Calculated properties

Crystal & Theory & Remark & Log10 of the doping limit per cm³ \\
\hline
lithium-doped SnSe with a dopant concentration of 10^19 cm⁻³, annealed at 275 °C after growth at 400 °C, an anion share of 1 and a hydrogen partial pressure of 10^−2.5 bar & our DFT code (r2SCAN) & in holes, at the solubility limit & 19.92 \\
cubic BN, doped with 10^19.2 cm⁻³ Be, grown at 1700 °C with anion share 1 and 10^−3.5 bar of hydrogen, annealed at 575 °C & VASP (PBEsol) & hydrogen from H2 or its compound with the anion, whichever gives it the lower chemical potential; in holes, at the solubility limit & 19.92 \\
Ge, doped with 10^19.84 cm⁻³ Ga, grown at 820 °C & VASP (PBEsol with hybrid band edges) & in holes, at the solubility limit & 20.60 \\
SnS, doped with 10^18.4 cm⁻³ K, grown at 370 °C with anion share 1 & our DFT code (r2SCAN) & in holes, at the solubility limit & 19.70 \\